Calculated properties

1. In$_4$Al$_2$As$_5$Sb (Cm, No. 8): PET-OMAD-S (machine-learned potential) bulk elastic modulus 55 GPa
2. WZ aluminum arsenide: DFT-PBEsol bulk elastic modulus 72 GPa; vs experiment: AlAs (zincblende, F-43m): bulk modulus = 77 GPa
3. BaGe2O5 (P-1): SevenNet-0 (machine-learned potential) bulk elastic modulus 71 GPa
4. zinc blende gallium antimonide (F-43m, No. 216): DFT (LDA) bulk elastic modulus 57 GPa; vs experiment: bulk modulus = 56.3 GPa (zincblende)
5. Ti$_3$W$_3$SiGe$_2$ (P-62m, No. 189): PET-OMat-S (machine-learned potential) bulk elastic modulus 190 GPa
6. Na$_2$NiAs$_2$ (Cmcm, No. 63): PET-OMat-S (machine-learned potential) bulk elastic modulus 31 GPa
7. ScZnAlO4 (R3m): MACE-MPA-0 (machine-learned potential) bulk elastic modulus 171 GPa
8. potarite (PdHg): DFT-r2SCAN bulk elastic modulus 130 GPa